{"formula": "BCl3 adsorbed on Cu(100), with half a layer of Cl in fourfold hollows (c(2×2))", "case": "coverage 0.99 per nm², intact", "xc": "r2SCAN+rVV10", "shortest non-bonded adsorbate B to surface Cl distance [Å]": 3.22, "largest B-Cl bond length change, adsorbed minus free molecule [Å]": 0.003}